Simulation summary

Q: What does DFT-r2SCAN give for gold in place of an molybdenum atom in amorphous Mo2C (mean over sites) (remark: not checked against measurements; a learned potential made the glass; some hops end in hardly any well; sites were chosen for an easy hop of the host's atom)?
A: The migration barrier into a neighboring Mo vacancy is 0.26 eV.